Simulation summary

Fe2TiO4 [Imma] was studied in BEEF-vdW, where its magnetic moment equals 0.01 μB/atom. Experimentally, Fe2TiO4 (ulvöspinel, Fd-3m) has a saturation moment per atom of 0.029 μB (in a saturating field, approximate; weak net moment of a nominal antiferromagnet). Within B3LYP, MnCoNiLi3O6 [C2] (remark: in its own antiferromagnetic order) is found to have a magnetic moment of 0.00 μB/atom.